Computed values

Q: What does r2SCAN meta-GGA give for a pair made of an O vacancy and interstitial H (V_O–H_i) in bixbyite Sc2O3 (charge +1, C1 symmetry) (remark: the H fills the vacancy)?
A: The mean H–Sc distance (defect H to 4 Sc neighbours) is 2.222 angstrom and the total spin moment m_spin is 0 Bohr magnetons.